DFT results

monoclinic Cs2GeTe3 (C2/m) | HSE06 hybrid DFT | calculated minimum vertical gap between the valence and conduction bands 1.40 eV
tetragonal Y2LuO4Br (P4/mmm) | HSE06 hybrid DFT | calculated minimum vertical gap between the valence and conduction bands 3.27 eV | calculated density 6.05 g/cm³ | energy above the convex hull of competing phases 174 meV per atom
rhombohedral Mg3LaSb3 (R3m) | HSE06 hybrid DFT | calculated minimum vertical gap between the valence and conduction bands 1.35 eV
hexagonal VLi4O2F3 (P6_3/mmc) | HSE06 hybrid DFT | calculated minimum vertical gap between the valence and conduction bands 1.95 eV
monoclinic PdAgLiI6 (C2/c) | HSE06 hybrid DFT | calculated minimum vertical gap between the valence and conduction bands 0.53 eV
trigonal HgLaNaF6 (P3) | HSE06 hybrid DFT | calculated minimum vertical gap between the valence and conduction bands 5.64 eV
orthorhombic GaAsO3 (Pnma) | HSE06 hybrid DFT | calculated minimum vertical gap between the valence and conduction bands 3.83 eV
rhombohedral PdNa3H7 (R-3m) | r2SCAN meta-GGA | calculated minimum vertical gap between the valence and conduction bands 3.21 eV
cubic WCs2O4 (Fd-3m) | r2SCAN+rVV10 | calculated minimum vertical gap between the valence and conduction bands 4.48 eV
monoclinic ScCsSe2 (C2/c) | HSE06 hybrid DFT | calculated minimum vertical gap between the valence and conduction bands 3.01 eV
cubic perovskite RbPbCl3 (Pm-3m) | HSE06 hybrid DFT | calculated minimum vertical gap between the valence and conduction bands 2.65 eV
orthorhombic Mn2Ca3N2F4 (Immm) | HSE06 hybrid DFT | calculated minimum vertical gap between the valence and conduction bands 2.08 eV | calculated density 3.63 g/cm³